At the optB88-vdW on rev-vdW-DF2 geometries level, an ordered monolayer of the amine C10H6F17N (R-NH2 → RNH2*, R = 1H,1H,2H,2H-perfluorodecyl) on pristine (100) face of MgO (3.79 molecules per nm², 2 per cell) (remark: this kind of calculation missed its lab check; such changes were mostly too negative) shows a coating-induced vacuum level shift without band bending of -0.41 eV.
According to r2SCAN+rVV10 on rev-vdW-DF2 geometries, an ordered monolayer of the phosphonic acid C4H11O3P (R-PO(OH)2 → RPO3H* + ½ H2, R = butyl) on clean rhenium (0001) surface (4.36 molecules per nm², 2 per cell) (remark: this kind of calculation missed its lab check; such changes were mostly too negative) has a Φ_coated − Φ_uncoated of -2.65 eV.
At the BEEF-vdW on rev-vdW-DF2 geometries level, an ordered monolayer of the carboxylic acid C12H24O3 (R-COOH → RCOO* + H*, R = 11-hydroxyundecyl, H* on a surface anion) on pristine (10-10) surface of wurtzite ZnO (4.47 molecules per nm², 3 per cell) (remark: this kind of calculation missed its lab check; such changes were mostly too negative) shows a coating-induced vacuum level shift without band bending of -0.73 eV.
At the rev-vdW-DF2 level, an ordered monolayer of the alkyne C12H5F17 (R-C≡CH → RCC* + ½ H2, R = 1H,1H,2H,2H-perfluorodecyl) on bare Cu(100) (2.25 molecules per nm², 1 per cell) (remark: this kind of calculation missed its lab check; such changes were mostly too negative) shows a Φ_coated − Φ_uncoated of -0.28 eV.